DFT results

compound & space group & system & theory & remark & result \\
\hline
WMo3S8 & Pmm2 & - & GFN1-xTB (tight binding) & doubtful: it relaxed to a cell whose proportions differ from the given one's by over 8% & calculated band gap 1.0 eV \\
CuIn$_{4}$ & Ccce, #68 & - & PBE & - & min. optical phonon freq. at Γ (imag. as negative) 32.35 cm-1 \\
Zr$_{3}$TiS$_{8}$ & - & sheet, lattice fixed to that of HfZr$_{3}$S$_{8}$ & r²SCAN & - & hole effective mass (harmonic mean over directions) 0.263 m₀ \\
MgBi$_{2}$TiO$_{6}$ & R3, #146 & ε$_{biax}$ = +1.6% in the (0001) plane, all other strains zero & LDA & - & electron band mass 0.97 m₀ \\
IrCoAl2 & P4/mmm & - & PBE & - & DOS within ~0.2 eV of E$_{F}$ 0.289 states/eV per atom; mean Fermi velocity ⟨v$_{F}$⟩ 4.258 10⁵ m/s; spin polarisation near the Fermi level 26.36 %; max. atomic spin moment m$_{s}$ 0.300 Bohr magnetons \\
rhombohedral perovskite KNbO$_{3}$ & - & uniaxial strain ∥ [11$\bar{2}$0]: -1% & PBEsol & - & electron band mass 0.51 m₀ \\
InGaO3 & Cm & +1.6% uniaxial strain along [001] & PBE & - & electron band mass 0.18 m₀ \\
SnMoSSe$_{3}$ & P3m1, #156 & - & MACE-MPA-0 (machine-learned potential) & doubtful: it includes the strain energy of another functional's geometry & enthalpy of formation -0.3 eV/atom \\